First-principles data

DFT (PBEsol) run on perovskite SrTiO₃ with 4 Sr replaced by Ca in a supercell of 8 formula units, one quasi-random cell, (111) film clamped to the lattice of SrRuO3, space group P1, pseudocubic axes a ≤ b ≤ c (remark: not checked against measurements) finished: a = 3.861 Å, lattice parameter b = 3.871 Å, lattice constant c = 3.908 Å, volume per formula unit = 58.40 Å3
DFT (PBEsol) run on strontium and germanium co-doped zinc blende GaN, 16.7 at.% Sr and 16.7 at.% Ge on the cation sublattice, stress-free, one quasi-random Ga32Sr8Ge8N48 cell (remark: not checked against measurements) finished: lattice constant a = 4.654 Å
DFT (PBEsol) run on rock-salt Al₀.₆₇Sc₀.₃₃N co-doped with 4.17 at.% Zn and 4.17 at.% Si (cation basis), stress-free, one quasi-random Al28Sc16Si2Zn2N48 cell (remark: not checked against measurements) finished: lattice constant a = 4.215 Å
RPBE run on MgF₂ (P4₂/mnm, #136), rutile-type structure finished: a = 4.770 Å, lattice constant c = 3.125 Å; vs expt.: a = 4.621 Å (tetragonal)
r2SCAN+rVV10 run on layered hexagonal (held flat) AlN with As on 4.17% of the anion sites, stress-free, Al48N46As2 cell (remark: not checked against measurements) finished: lattice constant a = 3.362 Å, c = 4.123 Å
DFT (r2SCAN) run on layered hexagonal phase of GaN containing zinc at 25% and tungsten at 8.33% of the cation sites, constrained to stay flat, stress-free, one quasi-random Ga32Zn12W4N48 cell (remark: not checked against measurements) finished: lattice constant a = 3.341 Å, c = 4.774 Å